Simulation summary

Compound  Space group  Functional  Largest site-resolved magnetic moment [μB]  μ_0M_s [T]  Magnitude of the spin polarization at the Fermi level [%]
V<sub>2</sub>Mn<sub>4</sub>AlSi  #123  DFT-r2SCAN  3.30  0.97  57